First-principles data

Compound, Symmetry, Theory, Result
HNaTe, P21/m, PET-OMat-S (machine-learned potential), Voigt–Reuss–Hill shear modulus 6.62 GPa; polycrystalline Young's modulus (Hill) 17.00 GPa; polycrystalline Poisson's ratio ν (Hill average) 0.283; polycrystalline P-wave velocity 2.533 km s⁻¹; aggregate shear-wave velocity VS 1.393 km s⁻¹; θD from elastic constants 159.0 K
MgSSe2Zn2, I-4m2, PET-OMAD-S (machine-learned potential), Voigt–Reuss–Hill shear modulus 22.38 GPa; polycrystalline Young's modulus (Hill) 59.69 GPa; C11 99.51 GPa; C12 28.83 GPa; C13 49.86 GPa; C33 82.38 GPa
CuIn4Ni, P4/mmm, PET-OMat-S (machine-learned potential), Voigt–Reuss–Hill shear modulus 28.17 GPa; polycrystalline Young's modulus (Hill) 73.29 GPa; C11 99.12 GPa; C12 45.94 GPa; C13 40.55 GPa; C33 99.07 GPa
Nb3Sn2V, Amm2, PET-OMat-S (machine-learned potential), Voigt–Reuss–Hill shear modulus 70.04 GPa; polycrystalline Young's modulus (Hill) 181.0 GPa; polycrystalline Poisson's ratio ν (Hill average) 0.292; polycrystalline P-wave velocity 5.327 km s⁻¹; aggregate shear-wave velocity VS 2.886 km s⁻¹; θD from elastic constants 361.5 K